First-principles data

HSE06 gives lead yttrium niobium oxide (Pb$_2$YNbO$_6$) (space group C2/m, #12) (under biaxial strain of +0.8% in the (001) plane) an a of 10.07 Å, a b-axis lattice constant of 5.891 Å, a cell length c of 5.938 Å, a calculated density of 7.989 g/cm^3, a mean NN distance of 2.129 Å and a minimum first-shell distance around Y of 2.254 Å.